[r²SCAN+rVV10] ordered K0.5Na0.5HgF3 (#146): cell volume per atom = 16.0 Å³ per atom